Compound & Space group & Case & Method & Remark & Result & lab value \\
\hline
Ni5SnAs2 & Immm & - & DFT-r2SCAN & - & atomic volume 13.4 Å³/atom & - \\
pyrite-type rhodium dioxide & - & (110)-oriented surface, 10.2 Å thick layer & DFT-r2SCAN & - & workfunction 5.68 eV & - \\
Pt2Pd7 & P-31m & (11-20)-oriented surface, 7.1 Å thick layer & DFT-HSE06 & - & DOS near EF (about ±0.2 eV) 1.040 states/eV per atom & - \\
Zr3Fe2Au & P4/mmm & (101)-oriented surface, 5.9 Å thick layer & EAM (force field) & - & surface energy 1.91 J m-2 & - \\
SnPbO3 & R-3 & - & DFT (LDA) & - & formation energy from the elements -1.60 eV per atom & - \\
Nb2CrFeRu2 & C2/m & - & PET-OMat-S (machine-learned potential) & - & formation energy from the elements -0.09 eV per atom & - \\
Ca4Al6O13 (tetracalcium trialuminate) & I-43m & substitutional Fe on the Al site, 1 out of 12 & r2SCAN+rVV10 & - & energy of substitution 4.59 eV & - \\
stannite Cu2CdGeSe4 & I-42m & Sr substituting for Cd, 1 in 4 & TPSSh & - & calculated largest eigenvalue gap in the neighborhood of the Fermi level 0.639 eV; calculated energy gap between occupied and unoccupied states 0.639 eV & undoped Cu2CdGeSe4 (stannite, I-42m): band gap = 1.29 eV (300 K, indirect) \\
Ti4Fe3Ni & Pmmm & - & DFT-PBEsol & - & DOS near EF (about ±0.4 eV) 0.796 states/eV per atom & - \\
PtNi6AgAl8 & Cmmm & neutral Ni antisite on the Al site (8-fold site), 32 atoms per supercell, pure elements as reference & PET-OMat-S (machine-learned potential) & - & defect formation enthalpy ΔHf 1.03 eV & - \\
WCoGe & P-62m & (10-10) surface, 20.7 Å film & HSE12s & - & calculated E_gap 0.00 eV & - \\
Y2Ge3N4O3 & P-421m & - & DFT-PBEsol & without LO-TO splitting & highest-frequency Γ mode without LO–TO splitting 891 cm^-1 & - \\